{"formula": "triclinic P8Se11S", "sg": "No. 1", "xc": "r²SCAN+D3(BJ)", "mixing enthalpy with respect to P21/c P2S3 and P21/c P2Se3 [meV atom⁻¹]": -2.177}